Simulation summary

Task: estimate the rev-vdW-DF2 result for the reaction Rh(MeCp)(chd)* → Rh(chd)* + (MeCp)* on Rh(111) precovered with 1.3 (MeCp) per nm² (1.57 nm² cell, chd: 1,3-cyclohexadiene) (remark: this method missed its lab check on clean surfaces' barriers; the saddle is mainly another motion than the bond's breaking).
Answer: forward barrier E_a,fwd, referenced to the adsorbed reactant 0.59 eV

Task: estimate the r2SCAN meta-GGA result for the recoil ejection of F from the surface of (110)-oriented tungsten with 28.3 × 10¹⁴ fluorine atoms/cm² added to its bare surface (topmost F, bonded to 1 surface W atom, initial velocity along the outward normal, 0.85 nm² supercell, T = 0 K) (remark: this method missed its lab check on differences between elements' cohesive energies).
Answer: unrelaxed binding energy of F (cost of removal as a neutral atom, all atoms fixed) 6.42 eV

Task: estimate the r2SCAN meta-GGA result for an In atom (bonded to 5 O; 3.62 Å from the defect) at an O vacancy (charge 0; the missing O was bonded to 3 In and 1 Ga; nearest metals Ga at 1.5 Å, In at 2.2 Å, In at 2.2 Å, In at 2.8 Å and In at 3.6 Å) in amorphous In-Ga-Zn-O (In:Ga:Zn = 10:1:1) (remark: not checked against measurements; a learned potential made the glass; the structure isn't a minimum in HSE06; includes a lasting rearrangement of the glass; with the core hole its sign may differ).
Answer: initial-state chemical shift of the In 1s binding energy from its mean in the defect-free film -0.19 eV and initial-state chemical shift of the In 1s XPS binding energy from the same atom's defect-free value -0.03 eV

Q: What does PBE0-D3(BJ)/SMD//B3LYP-D4 give for Si-Cl scission by HF2⁻ (aq., SiH(SiH3)2-Cl cluster for post-halogen-etch Si) (plus 3 explicit H2O, etchant conc. 1 M, proceeding associatively) (remark: this method missed its lab check; rough, as its top isn't a saddle)?
A: The Gibbs energy of activation at 25 °C taken as the largest increase from the reactants or any preceding minimum is 32.2 kJ mol⁻¹ and the log10 of the Eyring rate constant per bond (s⁻¹) at 25 °C and 1 M etchant is 7.2.

Task: estimate the r2SCAN meta-GGA result for interstitial O in amorphous In-Ga-Zn oxide (In:Ga:Zn = 5:1:6) (at a site where it rests at charge 0 as a peroxide ion, with O bonded to Ga at 1.88 Å, In at 2.37 Å, and O bonded to Zn at 2.01 Å, Zn at 2.12 Å, In at 2.36 Å) (remark: a learned potential made the glass; not checked against measurements, and a related check on crystals missed; a single hole may be bound too weakly; one site in one model; includes a lasting rearrangement of the glass).
Answer: U_eff 0.46 eV

Task: estimate the PBEsol ΔSCF on r2SCAN+rVV10 geometries result for a C atom (bonded to 2 N, and to Si of the surface) of intact adsorbed 1,3-dimethylimidazol-2-ylidene on amorphous SiO2 bearing 4.1 fluorine atoms per square nanometer (areal coverage of 0.69 per square nanometer) (remark: not checked against measurements; one small patch, and a learned potential made the glass; the surface is metastable, as it has a lower form).
Answer: C 1s core-level shift vs. C bonded to 2 N in gas-phase 1,3-dimethylimidazol-2-ylidene 2.11 eV

Q: What does HSE06 hybrid DFT give for Zn on Hf's site in HfSiO4 (I41/amd) (net spin 0 μB at charge 0 and 1 μB at charge -1, in a metastable form at charge -1) (remark: a lower electronic state was found; one charge is never the lowest (negative U); such energies were too low in their lab check)?
A: The vertical photoluminescence energy for electron capture at charge 0 is 1.04 eV and the E_abs for hole photoemission to the valence band from q = 0 (vertical) is 6.21 eV.

Task: estimate the DD-PBE0 on HSE06 geometries result for F on N's site next to Fe on Ga's site in wurtzite GaN (P63mc) (charge +2, spin 5/2, about Cs symmetry, nucleus: Ga with 4 N at 1.93 to 1.96 Å, 3.2 Å from the atom with the most spin, mean of 2 alike, the lower in isotropic coupling's size of 2 such) (remark: the isotropic part lacks core polarization).
Answer: ⁶⁹Ga isotropic hyperfine coupling 7.50 MHz and b(⁶⁹Ga) (axial hf term, A∥ = a + 2b) 1.41 MHz